Computed values

r²SCAN+U predicts that a Ti2VO6(110) slab in P42/mnm (top layer 3 O, then Ti4V2O6, from the bulk band edges) has an E_vac − E_VBM of 6.6 eV.